{"formula": "a-Al2O3 functionalized with OH at 7.2 groups/nm²", "case": "C atom (bonded to H, 2 C and Mg; one of 2 alike) of intact adsorbed MgCp2, coverage 0.90 per nm²", "xc": "r2SCAN on r2SCAN+rVV10 geometries", "remark": "one small patch, and a learned potential made the glass; the surface is metastable, as it has a lower form; partly dissociated, with a bond stretched by over 18%; a bond of the surface opens", "Bader atomic charge q(C) in the electronic ground state [e]": -0.27, "final-state Bader charge of C, including the core-hole charge [e]": -1.30, "core-hole-induced increase in the adsorbate's Bader electron count (overestimates CT)": 0.11, "spread of the C 1s initial-state shifts across like atoms (highest minus lowest) [eV]": 0.08}
{"formula": "2×1-reconstructed Si(100) slab with both atoms of every dimer singly H-terminated", "case": "C atom (in C3CoNO4; bonded to O and Co; one of 3 alike) of reacted Co(CO)3(NO) (inserted into a surface Si-Si bond), coverage 0.85 per nm²", "xc": "r2SCAN on r2SCAN+rVV10 geometries", "remark": "other products may be lower", "Bader atomic charge q(C) in the electronic ground state [e]": 0.99, "spread of the C 1s initial-state shifts across like atoms (highest minus lowest) [eV]": 0.19}
{"formula": "hydroxylated m-HfO2(-111) with terminal and bridging OH coverages of 2.3 and 2.3 nm⁻²", "case": "C atom (bonded to 2 H, C and Si) of intact adsorbed Si(nPr)(OMe)3, coverage 0.76 per nm²", "xc": "r2SCAN on r2SCAN+rVV10 geometries", "Bader atomic charge q(C) in the electronic ground state [e]": -0.64, "final-state Bader charge of C, including the core-hole charge [e]": -1.35, "core-hole-induced increase in the adsorbate's Bader electron count (overestimates CT)": 0.14}
{"formula": "Ru(0001)-(2×2) with 0.25 ML of O in hcp sites", "case": "C atom (in C4F5; bonded to F and C, and to O of the surface) of reacted hexafluorobutadiene (split into F (on Ru) and C4F5 (on O and Ru)), coverage 0.99 per nm²", "xc": "r2SCAN on r2SCAN+rVV10 geometries", "remark": "other products may be lower", "Bader atomic charge q(C) in the electronic ground state [e]": 1.60, "final-state Bader charge of C, including the core-hole charge [e]": 0.49, "core-hole-induced increase in the adsorbate's Bader electron count (overestimates CT)": 1.51}
{"formula": "amorphous Si3N4 surface with 4.3 NH2 and 4.3 NH groups per nm²", "case": "C atom (in C4F5; bonded to F and C, and to N of the surface) of reacted hexafluorobutadiene (split into C4F5 (on N) and F (on Si)), coverage 0.86 per nm²", "xc": "r2SCAN on r2SCAN+rVV10 geometries", "remark": "one small patch, and a learned potential made the glass; the surface is metastable, as it has a lower form; other products may be lower", "Bader atomic charge q(C) in the electronic ground state [e]": 1.08, "final-state Bader charge of C, including the core-hole charge [e]": -0.11, "core-hole-induced increase in the adsorbate's Bader electron count (overestimates CT)": 0.90}
{"formula": "Mo(110) with one threefold-site O atom per two top-layer Mo atoms (2×1 periodicity)", "case": "C atom (in C2H5; bonded to 2 H and C, and to 2 Mo of the surface) of reacted AlEt3 (split into C4H10Al (on O) and C2H5 (on Mo)), coverage 0.89 per nm²", "xc": "r2SCAN on r2SCAN+rVV10 geometries", "remark": "other products may be lower", "Bader atomic charge q(C) in the electronic ground state [e]": -0.40, "final-state Bader charge of C, including the core-hole charge [e]": -1.20, "core-hole-induced increase in the adsorbate's Bader electron count (overestimates CT)": 0.61}
{"formula": "adsorbate-free W(110)", "case": "C atom (in C5O5W; bonded to O and W, and to 3 W of the surface; one of 2 alike) of the adsorbed product of the step W(CO)6 → W(CO)5* + CO*, coverage 0.88 per nm²", "xc": "r2SCAN on r2SCAN+rVV10 geometries", "remark": "the product may have lower forms", "Bader atomic charge q(C) in the electronic ground state [e]": -0.38, "final-state Bader charge of C, including the core-hole charge [e]": -0.84, "core-hole-induced increase in the adsorbate's Bader electron count (overestimates CT)": 1.05, "spread of the C 1s initial-state shifts across like atoms (highest minus lowest) [eV]": 0.31}
{"formula": "bare Ir(111)", "case": "C atom (in C10H8Ru; bonded to 2 C and Ru, and to Ir of the surface; one of 2 alike) of reacted RuCp2 (split into C10H8Ru (on Ir) and 2 × H (on Ir)), coverage 0.98 per nm²", "xc": "r2SCAN on r2SCAN+rVV10 geometries", "remark": "other products may be lower", "Bader atomic charge q(C) in the electronic ground state [e]": -0.18, "final-state Bader charge of C, including the core-hole charge [e]": -1.07, "core-hole-induced increase in the adsorbate's Bader electron count (overestimates CT)": 0.92}